Computed values

Task: estimate the r2SCAN result for monoclinic indium niobium oxide InNb3O9 (P2_1, no. 4).
Answer: largest linear electro-optic coefficient 13.5 pm/V, largest product of the cubed refractive index and the Pockels coefficient 163 pm/V and maximum n³r/ε with ε along the applied field 3.54 pm/V

Task: estimate the r2SCAN and r2SCAN+rVV10 result for tetragonal Ba4Sb2O (I4mm, no. 107).
Answer: largest linear electro-optic coefficient 5.36 pm/V, largest product of the cubed refractive index and the Pockels coefficient 113 pm/V and maximum n³r/ε with ε along the applied field 6.21 pm/V

Task: estimate the r2SCAN result for Lu4Zr3O12 (P1).
Answer: largest linear electro-optic coefficient 2.39 pm/V, largest product of the cubed refractive index and the Pockels coefficient 21.9 pm/V and maximum n³r/ε with ε along the applied field 0.96 pm/V

Q: What does r2SCAN give for rhombohedral yttrium scandium indium sulfide Y2ScInS6 (R3, no. 146)?
A: The largest linear electro-optic coefficient is 2.86 pm/V, the largest product of the cubed refractive index and the Pockels coefficient is 47.7 pm/V and the maximum n³r/ε with ε along the applied field is 2.37 pm/V.

Q: What does r2SCAN give for Sc3AlO6 (Cmc21)?
A: The largest linear electro-optic coefficient is 1.89 pm/V, the largest product of the cubed refractive index and the Pockels coefficient is 16.3 pm/V and the maximum n³r/ε with ε along the applied field is 1.02 pm/V.

Task: estimate the r2SCAN result for orthorhombic RhAsS (Pca2_1, no. 29).
Answer: largest linear electro-optic coefficient 0.36 pm/V, largest product of the cubed refractive index and the Pockels coefficient 24.1 pm/V and maximum n³r/ε with ε along the applied field 1.23 pm/V

Task: estimate the r2SCAN result for cubic Cd4Al6O12S (I-43m, no. 217).
Answer: largest linear electro-optic coefficient 2.16 pm/V, largest product of the cubed refractive index and the Pockels coefficient 11.6 pm/V, maximum n³r/ε with ε along the applied field 1.74 pm/V and n 1.753

Task: estimate the r2SCAN result for cubic IrPS (P2_13, no. 198).
Answer: largest linear electro-optic coefficient 0.01 pm/V, largest product of the cubed refractive index and the Pockels coefficient 0.65 pm/V, maximum n³r/ε with ε along the applied field 0.04 pm/V and n 3.608